Task: estimate the optB86b-vdW result for a HfSe$_2$ bilayer with antiparallel layers shifting laterally from AbC AcB to AbC BaC stacking order (under a vertical pressure of 2 GPa, sites lettered from the bottom, anions in capitals) (remark: not checked against measurements).
Answer: lattice constant (fixed at the monolayer value) 3.728 Å, Δ(V$_{vac}$,top − V$_{vac}$,bottom) -197.2 mV, 2D switchable OOP polarization (half the absolute change in dipole moment per area) 0.873 pC/m, 2D elastic stiffness c$_{11}$ (single layer) 73.1 N/m and 2D elastic stiffness c$_{12}$ (single layer) 13.6 N/m

Task: estimate the ωB97M-V//r2SCAN+rVV10 result for the reaction Ru(chd)(CO)3 → Ru(chd)(CO)2* + CO (neutral ligand's displacement; chd = 1,3-cyclohexadiene) on hydroxylated monoclinic HfO2(-111), with 2.3 terminal OH and 2.3 bridging OH per nm² (1.31 nm² cell) (remark: not checked against measurements).
Answer: adsorption energy before reaction (negative if bound) -1.01 eV, reaction energy ΔE, separated reactants → separated products 0.08 eV, E(separated products, best site found) − E(separated reactants) -0.07 eV, energy of the adsorbed products relative to the separated reactants, before desorption -0.12 eV and energy of desorption of the gaseous product 0.20 eV

Task: estimate the r2SCAN+rVV10 result for EtSH adsorbed on amorphous SiO2 with 4.1 OH per nm² (coverage 0.69 per nm², intact) (remark: one small patch, and a learned potential made the glass; the surface is metastable, as it has a lower form).
Answer: minimum H-bond length, surface O-H···S (H···acceptor distance) 2.18 Å

Q: What does PBE0-D3(BJ)/SMD//B3LYP-D4 give for the scission of the Si-N bond of Si(NH$_2$)(OH)$_2$-NHSiH$_3$ (a Si3N4 model cluster) by HF$_2$⁻ in aqueous solution (3 further explicit waters, etchant at 1 mol/L, associative path) (remark: this method missed its lab check; in ωB97M-V/SMD it lies below a neighboring minimum, so is no barrier from that side)?
A: The Gibbs energy ΔG of transition state 2 (transfer of hydrogen) relative to the infinitely separated reactants at 25 °C is 22.2 kJ mol⁻¹ and the G(TS3, H transfer) − G(isolated reactants) at 25 °C is 20.4 kJ mol⁻¹.

Q: What does HSE give for Cl on S's site in free-standing monolayer GaS (remark: such sites, shapes and spins missed their lab check)?
A: The N_↑ − N_↓ (q = +1) is 0.0 μ_B, the distance from Cl to the nearest Ga atom, charge state q = +1 is 2.51 Å, the net Bader charge of Cl in the +1 charge state is -0.63 e, the N_↑ − N_↓ (q = 0) is 1 μ_B, the distance from Cl to the nearest Ga atom, charge state q = 0 is 2.38 Å and the net Bader charge of Cl in the 0 charge state is -0.63 e.

Q: What does ωB97M-V/C-PCM//B3LYP-D4 give for the aqueous cleavage of the Sn-O bond of Sn(OH)3-OSn(OH)3 (a cluster model of SnO2) by F⁻ (no further explicit waters, etchant at 1 mol/L, a path on which the metal first binds the new group) (remark: this method missed its lab check; includes the metal's uptake of water; the metal may hold too few waters; with so few waters the separated reactants lie too high, so the etchant seems too reactive; forms with a further bridge, which can be much lower, were left out)?
A: The complexation free energy at 25 °C (reactant complex minus separated reactants) is -54.8 kJ mol⁻¹, the Gibbs free energy of the intermediate (bond intact, new non-water ligand on the metal) relative to the separated reactants at 25 °C is -130.3 kJ mol⁻¹, the free energy of the second transition state (Sn–O bond breaking) relative to the isolated reactants at 25 °C is -11.2 kJ mol⁻¹ and the Gibbs free energy change from the separated reactants to the product complex at 25 °C is -11.7 kJ mol⁻¹.

Task: estimate the HSE06 (relaxed in HSE06) result for O-site Cl in amorphous In-Zn mixed oxide ([In]:[Zn] = 1:1) (at an O site originally bonded to Zn at 1.95 Å, In at 2.05 Å, In at 2.11 Å, Fermi level at the conduction band minimum, against ½Cl2 and ½O2) (remark: a learned potential made the glass; not checked against measurements; one site in one model; includes a lasting rearrangement of the glass).
Answer: E^f (q = +1) 1.32 eV and E^f (q = -1) 3.49 eV

Q: What does r²SCAN give for an O atom (bonded to 1 In and 2 Ga; 1.62 Å from the defect) at interstitial H (charge -1; as a hydroxyl; nearest metals Zn at 2.5 Å, Ga at 2.6 Å, Zn at 2.6 Å, Ga at 2.8 Å and In at 2.8 Å) in a-InGaZnO$_4$ cooled at a rate of 270 × 10¹² K/s (remark: such values missed their lab check; a learned potential made the glass; it may ionize in a larger cell; metals trap two of the electrons, and in HSE06 such forms are almost never as stable as charge +1)?
A: The ¹⁷O NMR quadrupolar coupling parameter C_Q is 3.64 MHz and the asymmetry parameter η of the electric field gradient tensor is 0.59.

Q: What does r2SCAN+rVV10//rev-vdW-DF2 give for atomic boron adsorbed on ruthenium (0001) (remark: the same calculation in rev-vdW-DF2 missed its lab check)?
A: The formation energy ΔE$_f$ with respect to gaseous BH$_3$ and H$_2$ is -1.31 eV.

Task: estimate the HSE06 + transition-state theory with a kT/h prefactor result for an N DB (backed by 2 Si) near the Si(001)/nitrided SiO$_2$ interface (1.9 Å into the amorphous SiO2 from interface 2, total charge 0, reaction: N-H → bare N + H in a nearby bond) (remark: one path at one site in one model; not checked against measurements).
Answer: log10 of the ZPE-corrected forward rate constant in s⁻¹ at 125 °C -32.6, log10 of the ZPE-corrected forward rate constant in s⁻¹ at 400 °C -13.8, log10 k_−1 (k_−1 in s⁻¹, reverse step, ZPE-corrected) at 125 °C 3.9 and log10 k_−1 (k_−1 in s⁻¹, reverse step, ZPE-corrected) at 400 °C 7.8

Task: estimate the B2GP-PLYP-D3(BJ)//ωB97X-D3(BJ) result for the gas-phase dissociative electron attachment e⁻ + CH2=CMeCOOMe → CH3C(CH2)C(O)OCH2 + H⁻ (parent molecule: methyl methacrylate) (remark: not checked against measurements; a structure keeps a stray imaginary mode).
Answer: reaction threshold energy from thermochemistry at 0 K 3.60 eV

Task: estimate the DFT-LDA result for polar orthorhombic (Pca21) ZrO2 with Ce on 6.25% of the cation sites (stress-free, one quasi-random Zr30Ce2O64 cell, single domain, axis 1 the long one and 3 along the polarization as counted from fluorite) (remark: not checked against measurements).
Answer: C$_{44}$ 84 GPa, C$_{55}$ 88 GPa and C$_{66}$ 123 GPa